With PBEsol, we obtain for Zn3Al2S5Se (R3) a theoretical minimum direct energy gap of 2.370 eV.
Calculations on In2Te3 (P21/m) (on the lattice of Sc2Te3) with HSE06 yield a theoretical minimum direct energy gap of 0.717 eV. When unstrained In2Te3 (F-43m) is measured, the smallest direct gap is 1.14 eV (298 K).